First-principles data

crystal & case & theory & remark & activation energy relative to the separately adsorbed reactants [eV] \\
\hline
the reaction SiCl* + H* → HCl* + Si* on Rh(211) & - & optB88-vdW//rev-vdW-DF2 & the same calculation in rev-vdW-DF2 missed its lab check; a lower path, on which other bonds change too, may exist; the path's real top is probably higher; probably too high; only an estimate, as no saddle converged; a reactant or product has no intact minimum & 2.75 \\
reaction Mo((CH3)3CN)2(N(CH3)2)2* + H* → Mo((CH3)3CN)2(N(CH3)2)* + HN(CH3)2* on Si-terminated hexagonal MoSi2(10-11) & - & r2SCAN+rVV10//rev-vdW-DF2 & the same calculation in rev-vdW-DF2 missed its lab check; a much lower path may exist; only an estimate, as no saddle converged & 1.72 \\
the reaction Ir(EtCp)(cod)* + O* → Ir(cyclo[C(CH2CH2)CHCHCHCH])(cod)* + OH* on Ir(100) & cod: 1,5-cyclooctadiene & rev-vdW-DF2 & this method missed its lab check; a lower path, on which other bonds change too, may exist & 0.93 \\
SiH₄* + F* → SiH₃* + HF* on Si/Ti-terminated C54-type TiSi₂(131) (a < b < c setting) & - & RPBE//rev-vdW-DF2 & a lower path, on which other bonds change too, may exist & 1.87 \\
reaction Hf(CH3O)(MeCp)2(NH2)* + H* → Hf(MeCp)2(NH2)* + CH3OH* on Hf/N-terminated HfN(100) & - & r2SCAN+rVV10//rev-vdW-DF2 & the same calculation in rev-vdW-DF2 missed its lab check; the barrier may be too low, as DFT didn't follow the whole path; the barrier may be far too high, as the path may not begin at the reactant's lowest pose & 3.51 \\
reaction Hf(CH3)2Cp2* + H* → Hf(CH3)2(Cp)* + CpH* on Si-terminated HfSi(210) (axes b < c < a) & - & optB88-vdW//rev-vdW-DF2 & the same calculation in rev-vdW-DF2 missed its lab check; only an estimate, as no saddle converged & 1.03 \\
reaction Ni(tmeda)Cl* + AlH(CH3)2Cl* → Ni(tmeda)(CH3)Cl* + AlH(CH3)Cl* on Al-terminated NiAl(100) & tmeda: tetramethylethylenediamine & r2SCAN+rVV10//rev-vdW-DF2 & the same calculation in rev-vdW-DF2 missed its lab check; a bond is so stretched that an adsorbate may be little more than its pieces; only an estimate, as no saddle converged & 0.83 \\
reaction Ti(CH3)2Cp2* + H* → Ti(CH3)2(Cp)* + CpH* on N/Ti-terminated TiN(100) & - & rev-vdW-DF2 & this method missed its lab check; only an estimate, as no saddle converged & 1.68 \\
the reaction Mo(PhMe)2* + O* → Mo(cyclo[C(CH2)CHCHCHCHCH])(PhMe)* + OH* on Mo(110) precovered with 9.1 O per nm² & 1.75 nm² cell & r2SCAN+rVV10//rev-vdW-DF2 & the same calculation in rev-vdW-DF2 missed its lab check on clean surfaces' barriers; includes a transfer of charge that depends on the cell, and is probably overstated; the barrier may be too high, as the path starts above the reactants' lowest state & 1.80 \\
CH₃N(CH)CH₂CH(CH₃)O* + O* -> CH₃N(C)CH₂CH(CH₃)O* + OH* on Ni (111) & - & r2SCAN+rVV10//rev-vdW-DF2 & the same calculation in rev-vdW-DF2 missed its lab check; only an estimate, as no saddle converged & 0.72 \\
Langmuir–Hinshelwood step Zn(C₂H₅)(a) + H(a) → Zn(a) + C₂H₆(a) on the (111) face of Pt & - & r2SCAN+rVV10//rev-vdW-DF2 & the same calculation in rev-vdW-DF2 missed its lab check & 0.90 \\
the reaction Ru(Me-amd)2(CO)2* + O* → Ru(Me-amd)(CO)2* + CH3NC(CH3)(O)NCH3* on Ru(0001) & Me-amd: N,N'-dimethylacetamidinate & rev-vdW-DF2 & this method missed its lab check; the saddle is only one stage's, and another may be higher; the barrier may be far too high, as the path may not begin at the reactant's lowest pose; DFT didn't follow the whole path & 2.39 \\
the reaction MoF6* + SiI3* → MoF5* + SiFI3* on Si-terminated Mo5Si3(110) & - & rev-vdW-DF2 & this method missed its lab check; the path may rise further; a much lower path may exist; only an estimate, as no saddle converged; further bonds break past the saddle & 1.16 \\
reaction NiCp(NO)* + H* → Ni(NO)* + CpH* on Ni-terminated δ-Ni2Si(100) (axes b < a < c) precovered with 7.6 H per nm² & A = 1.05 nm² & RPBE//rev-vdW-DF2 & the layer rearranges into a higher form than its reference, and a lower one may exist; the surface itself rearranges; the barrier may be too low, as DFT didn't follow the whole path; DFT didn't follow the whole path & 1.02 \\
reaction Al(CH3CH(CH2)CH3)2* + ZrCp2Cl2* → Al(CH3CH(CH2)CH3)2Cl* + ZrCp2Cl* on Al-terminated D023-ZrAl3(110) & - & RPBE//rev-vdW-DF2 & - & 1.30 \\
surface step AlCl3* + CuI* → AlCl3I* + Cu* on the Al/Cu-terminated (101) surface of θ-CuAl2 & - & r2SCAN+rVV10//rev-vdW-DF2 & the same calculation in rev-vdW-DF2 missed its lab check; only an estimate, as no saddle converged; further bonds break past the saddle & 1.01 \\
reaction Mo(N(CH3)2)4(NH)* + H* → Mo(N(CH3)2)3(NH)* + HN(CH3)2* on Mo/N-terminated β-Mo2N(001) & - & rev-vdW-DF2 & this method missed its lab check & 1.30 \\
reaction RuCl₂* + H* → RuCl* + HCl* on the Al/Ru-terminated RuAl(110) surface & - & rev-vdW-DF2 & this method missed its lab check; the barrier may be too low, as DFT didn't follow the whole path; the saddle is mainly another motion than the bond's breaking & 2.08 \\
*H₂O + *I → *HI + *OH on NiSi(010) (Ni/Si-terminated, cell axes b < a < c) & - & rev-vdW-DF2 & this method missed its lab check & 0.88 \\
Co(CH₂CHCH₂)(CO)₃* + O* -> Co(CO)₃* + CH₂CHCH₂O* on Co (0001) & - & RPBE//rev-vdW-DF2 & a ligand is bound by another atom than usual; only an estimate, as no saddle converged & 1.65 \\
reaction TiCpCl3* + H* → TiCl3* + CpH* on Al-terminated Al3Ti(110) precovered with 17.1 H per nm² & A = 1.4 nm² & optB88-vdW//rev-vdW-DF2 & the same calculation in rev-vdW-DF2 missed its lab check on clean surfaces' barriers; the layer rearranges into a higher form than its reference, and a lower one may exist; the barrier may be too high, as the path starts above the reactants' lowest state; the search may have missed a lower arrangement of the layer; a lower path, on which other bonds change too, may exist; the path may rise further; only an estimate, as no saddle converged & 3.44 \\
reaction between surface-bound Al(C₂H₅) and H that leaves Al and C₂H₆ adsorbed on a Ni₂Al₃(10-11) surface terminated by aluminum & - & rev-vdW-DF2 & this method missed its lab check & 1.67 \\
hydrogen abstraction from H₂O₂* by acac*, yielding OOH* and Hacac*, on Cu(111) & Hacac: acetylacetone (enol), acac: acetylacetonate & RPBE//rev-vdW-DF2 & a lower minimum lies just before the saddle & 0.03 \\
Ta(CH₃O)₃(NH₂)* + H* → Ta(CH₃O)₂(NH₂)* + CH₃OH* on the N-terminated ε-TaN(10-11) surface & - & r2SCAN+rVV10//rev-vdW-DF2 & the same calculation in rev-vdW-DF2 missed its lab check; a much lower path may exist; only an estimate, as no saddle converged & 2.44 \\
reaction Al(CH₃)₂Cl* + CuCl* → Al(CH₃)₂Cl₂* + Cu* on Al/Cu-terminated η2-CuAl(001) (axes b < c < a) & - & RPBE//rev-vdW-DF2 & - & 1.16 \\
reaction of adsorbed Al(CH3)3 with adsorbed WBr5 to form adsorbed Al(CH3)3Br and WBr4 on W(110) & - & rev-vdW-DF2 & this method missed its lab check; only an estimate, as no saddle converged; the top lies below the separated reactants or products & -0.39 \\
reaction Pt(CH2CHCH2)2* + H* → Pt(CH2CHCH2)* + CH3CHCH2* on Si-terminated PtSi(011) (axes b < a < c) precovered with 2.5 H per nm² & A = 1.58 nm² & optB88-vdW//rev-vdW-DF2 & the same calculation in rev-vdW-DF2 missed its lab check on clean surfaces' barriers; the barrier may be too low, as DFT didn't follow the whole path; DFT didn't follow the whole path & 1.79 \\